DFT results

Ti2AgNiAl2 (P-6m2) / DFT (PBEsol) / bulk modulus: 134 GPa
Au2In (Fd-3m) / PET-OMat-S (machine-learned potential) / lowest optical phonon at the zone centre (negative if imaginary): -45.81 cm⁻¹
GeSi2 (P-3m1) / PET-OMat-S (machine-learned potential) / mean lattice thermal conductivity at 300 K: 65.04 W/(m K) / lattice thermal conductivity across the c axis at 300 K: 72.12 W/(m K) / lattice thermal conductivity along the c axis at 300 K: 50.89 W/(m K) / mean lattice thermal conductivity at 300 K with a single isotope of each element: 74.61 W/(m K)
YWB4 (P6/mmm) / PET-OMat-S (machine-learned potential) (remark: without LO-TO splitting) / highest zone-center phonon: 742 cm-1